Simulation summary

BaSnTi2O6 (Amm2); GGA-PBE (remark: doubtful); hole effective mass m$_{h}$* harmonically averaged over directions 1.221 m0
YAlN2 (P4/mmm); LDA (VWN); hole effective mass m$_{h}$* harmonically averaged over directions 0.230 m0
ordered ZnS$_{0.5}$Se$_{0.5}$ (P3m1, #156); r²SCAN; hole effective mass m$_{h}$* harmonically averaged over directions 0.405 m0
Ca3AsCl3 (Pm-3m); AM05; hole effective mass m$_{h}$* harmonically averaged over directions 0.381 m0
Zr3Ti2O10 (I4/mmm), at 4.5 GPa; GGA-PBE (remark: doubtful); hole effective mass m$_{h}$* harmonically averaged over directions 0.650 m0
MgLaScO$_{4}$ (I4mm, #107); GGA-PBE; hole effective mass m$_{h}$* harmonically averaged over directions 2.375 m0
SrC$_{2}$-II; rSCAN (remark: doubtful); hole effective mass m$_{h}$* harmonically averaged over directions 2.873 m0
Sn2Ge2SeTe3 (Cm), -1.6% uniaxial strain along [001]; GGA-PBE (remark: doubtful); hole effective mass m$_{h}$* harmonically averaged over directions 0.140 m0
Cs3LuBr6 (Fm-3m), at 1.5 GPa; GGA-PBEsol (remark: doubtful); hole effective mass m$_{h}$* harmonically averaged over directions 2.269 m0
Ga8PAs7 (Cm); GGA-PBE; hole effective mass m$_{h}$* harmonically averaged over directions 0.055 m0
K2Sn2Se5 (C2/c), +2% biaxial strain in the (010) plane, other dimensions held; GGA-PBEsol; hole effective mass m$_{h}$* harmonically averaged over directions 0.964 m0; strain energy 4.260 meV per atom; average in-plane stress (tensile positive) 1.137 GPa
ordered W$_{0.5}$Mo$_{0.5}$Se$_{2}$ (P-6m2, #187), (0001)-plane biaxial strain: +2%; GLLB-SC; hole effective mass m$_{h}$* harmonically averaged over directions 0.818 m0
alpha-NaS (P-62m); PBE+D3(BJ); hole effective mass m$_{h}$* harmonically averaged over directions 1.066 m0
ordered BaZr$_{0.5}$Ti$_{0.5}$O$_{3}$ (Fm-3m, #225), (001)-plane biaxial strain: +1.5%; DFT-LDA; hole effective mass m$_{h}$* harmonically averaged over directions 1.150 m0; strain energy 6.932 meV per atom; average in-plane stress (tensile positive) 5.442 GPa
Zr$_{3}$Si$_{5}$C$_{8}$ (P-4, #81), biaxially strained by +1.5% in the (100) plane, cell otherwise fixed; MS2; hole effective mass m$_{h}$* harmonically averaged over directions 0.882 m0; strain energy 6.542 meV per atom; average in-plane stress (tensile positive) 5.734 GPa
Zn$_{3}$P$_{2}$ (Ia-3, #206); GGA-PBEsol (remark: doubtful: the gap is so narrow that the bands may be inverted); hole effective mass m$_{h}$* harmonically averaged over directions 0.202 m0
ordered In$_{0.5}$Ga$_{0.5}$S, sheet, ε$_{biax}$ = +1% in plane; optB86b-vdW (remark: doubtful); hole effective mass m$_{h}$* harmonically averaged over directions 3.642 m0
BaSnP$_{2}$O$_{8}$ (C2/m, #12), uniaxial strain ε = +2.4% along [001]; r2SCAN+D3(BJ)-ATM (remark: doubtful); hole effective mass m$_{h}$* harmonically averaged over directions 2.297 m0
PbCl2-type CaF$_{2}$, -3% strain along [010], no Poisson relaxation; GGA-PBEsol; hole effective mass m$_{h}$* harmonically averaged over directions 2.124 m0; strain energy 5.309 meV per atom; stress along the uniaxial loading direction (positive for tension) -4.014 GPa
Ba$_{2}$BiNbO$_{6}$ (Amm2, #38); GGA-PBE (remark: doubtful); hole effective mass m$_{h}$* harmonically averaged over directions 0.310 m0
K$_{3}$PCl$_{6}$ (Fm-3m, #225); DFT-LDA; hole effective mass m$_{h}$* harmonically averaged over directions 1.304 m0
ordered Sn$_{0.1}$Si$_{0.4}$Ge$_{0.5}$ (I-4, #82); GFN1-xTB (tight binding); hole effective mass m$_{h}$* harmonically averaged over directions 0.168 m0; Voigt–Reuss–Hill shear modulus 36.41 GPa; Young's modulus (Voigt–Reuss–Hill average) 94.25 GPa; elastic stiffness coefficient c$_{11}$ 118.4 GPa; elastic stiffness coefficient c$_{12}$ 51.61 GPa
ZnSnO3 (C2/m), -2% uniaxial strain along [010]; GGA-PBE (remark: doubtful); hole effective mass m$_{h}$* harmonically averaged over directions 2.902 m0
Sr$_{2}$TiMnO$_{6}$ (Fm-3m, #225); PBEsol+U (remark: not the ground state; doubtful); hole effective mass m$_{h}$* harmonically averaged over directions 1.073 m0